Calculated properties

Formula  Symmetry  Theory  Average distance d_avg from Hf to the 3 nearest atoms [Å]
Sc2HfZr2Co2  #1  r²SCAN  2.608